Simulation summary

MgCp2 adsorbed on Si0.5Ge0.5(100), with OH on each dimer's Si and H on its Ge, on alternate sides of the row (molecular adsorption, coverage 0.82 nm⁻²) was studied in r²SCAN+rVV10 (remark: one random arrangement of the alloy), where its shortest bond from adsorbate Mg to surface O equals 2.19 Å, its largest change in Mg-C bond length on adsorption equals 0.161 Å and its largest change in C-C bond length on adsorption equals -0.010 Å.